We ran PET-OMat-S+D3(BJ) (machine-learned potential) on NaBeAs (space group P-6m2, hexagonal) and found that its incompressibility is 49 GPa.

When NaCaBi (space group F-43m, cubic) is calculated with GGA-PBEsol, the incompressibility is 26 GPa.

When ordered In0.5Ga2.5BAs4 (space group R3m, rhombohedral) is calculated with MACE-MPA-0 (machine-learned potential), the incompressibility is 68 GPa.

We ran rev-vdW-DF2 on Bi2S2Se (space group R3m, rhombohedral) and found that its incompressibility is 35 GPa.

We ran PET-MAD-S 1.6 (machine-learned potential) on Cs2CdTe2 (space group Ibam) and found that its incompressibility is 15 GPa.

When Mg2TiGeO6 (space group R3, rhombohedral) is calculated with rigid-ion Morse (force field), the incompressibility is 176 GPa.

We ran GGA-PBEsol on VMo6 (space group R-3m, rhombohedral) and found that its incompressibility is 271 GPa.

We ran GAM on Cs4AuBr3 (space group Cmmm, orthorhombic) and found that its incompressibility is 11 GPa.

We ran GGA-PBEsol on Al2CS (space group I-42d, tetragonal) and found that its incompressibility is 117 GPa.

We ran GGA-PBEsol on ScPdIn5 (space group P4/mmm) and found that its incompressibility is 75 GPa.

We ran r²SCAN on Zn2PtAg (space group Pmmm, orthorhombic) and found that its incompressibility is 138 GPa.

We ran rVV10 on ordered FeTaTe2.5Se0.5 (space group Pm, monoclinic) and found that its incompressibility is 34 GPa.

We ran PET-OMat-S (machine-learned potential) on MgScGa (space group P6_3/mmc, hexagonal) and found that its incompressibility is 66 GPa.

When Pb3HgSeTe3 (space group Amm2, orthorhombic) is calculated with GFN1-xTB (tight binding) (remark: doubtful: it relaxed to a cell whose proportions differ from the given one's by over 8%), the incompressibility is 85 GPa.

When CaZr2Pt2 (space group I4/mmm, tetragonal) is calculated with HSE, the incompressibility is 115 GPa.

When TiTa2Si6 (space group C222, orthorhombic) is calculated with GGA-PBEsol, the incompressibility is 183 GPa.

We ran PET-MAD-S 1.6 (machine-learned potential) on Pt5Zn3 (space group R-3m) and found that its incompressibility is 188 GPa.

When Mg2Bi2S4BrCl (space group Cm) is calculated with MACE-MPA-0 (machine-learned potential), the incompressibility is 36 GPa.

We ran PET-OMAD-S (machine-learned potential) on ordered In0.2Ga0.2Al0.6Sb (space group Imm2, orthorhombic) and found that its incompressibility is 48 GPa.

When Cd6SSe2Te3 (space group P3m1, trigonal) is calculated with Stillinger-Weber (force field), the incompressibility is 48 GPa.

When ordered GaTe0.5S0.5 (space group R3m, rhombohedral) is calculated with PET-OMat-S+D3(BJ) (machine-learned potential), the incompressibility is 28 GPa.

We ran PET-MAD-S 1.6 (machine-learned potential) on TiMoN (space group P4/nmm, tetragonal) and found that its incompressibility is 238 GPa.

When Na4PdPtSe4 (space group Cm) is calculated with GGA-PBEsol, the incompressibility is 35 GPa.

When ordered Zn0.2Cd0.2Hg0.6S0.2Te0.8 (space group Cm, monoclinic) is calculated with GGA-PBEsol, the incompressibility is 46 GPa.

We ran r²SCAN on SiSeS (space group I2_12_12_1, orthorhombic) and found that its incompressibility is 27 GPa.

When ordered Cd0.8Zn0.2S0.2Te0.8 (space group Cm, monoclinic) is calculated with Stillinger-Weber (force field), the incompressibility is 48 GPa.

When In5Al2As5P2 (space group R3m, rhombohedral) is calculated with GGA-PBEsol, the incompressibility is 63 GPa.

We ran LDA on ordered InAsS0.5Te2.5 (space group R3m, rhombohedral) and found that its incompressibility is 42 GPa.

We ran SevenNet-0 (machine-learned potential) on HfIr5Al4 (space group P4/mmm, tetragonal) and found that its incompressibility is 224 GPa.

We ran GGA-PBEsol on LaAgPdAu (space group Pmmm) and found that its incompressibility is 97 GPa.

When PdAg2I6 (space group P-31m, trigonal) is calculated with WC, the incompressibility is 46 GPa.

When ZrPtS4 (space group Cm, monoclinic) is calculated with HSE06+D3(BJ), the incompressibility is 51 GPa.